Computed values

According to DFT (PBEsol), Nb3W5 [Pm, #6] (remark: without LO-TO splitting) has an ω_max(Γ) of 272 1/cm.
At the rev-vdW-DF2 level, Al3CaRu2 [P4/mmm, #123] (remark: without LO-TO splitting) shows an ω_max(Γ) of 368 1/cm.